Task: estimate the r²SCAN+rVV10 result for Tl3TmSc2Se6 (C2/m).
Answer: electron density of states mass 4.4 m_e, effective density of conduction states at 300 K 2.3e+20 per cm³, distance to the next conduction band 0.01 eV, hole mass 0.27 m_e, hole density of states mass 0.32 m_e and effective density of valence states at 300 K 4.5e+18 per cm³

Task: estimate the r²SCAN+U result for Ba7CuFe6F34 (C2/m).
Answer: electron density of states mass 13 m_e, effective density of conduction states at 300 K 1.2e+21 per cm³, distance to the next conduction band of its spin 0.63 eV, distance to the conduction bottom of the other spin 0.75 eV, hole density of states mass 13 m_e and effective density of valence states at 300 K 1.2e+21 per cm³

Q: What does r²SCAN+rVV10 give for C12H18N2Zn (P-1)?
A: The electron density of states mass is 8.2 m_e, the effective density of conduction states at 300 K is 5.9e+20 per cm³, the distance to the next conduction band is 0.13 eV, the hole mass is 5.3 m_e, the hole density of states mass is 6.5 m_e and the effective density of valence states at 300 K is 4.2e+20 per cm³.

Task: estimate the r²SCAN+rVV10 result for Ba₃GeO (I4/mcm).
Answer: electron density of states mass 0.34 m_e, effective density of conduction states at 300 K 4.9e+18 per cm³, distance to the next conduction band 0.01 eV, hole mass 0.24 m_e, hole density of states mass 0.58 m_e and effective density of valence states at 300 K 1.1e+19 per cm³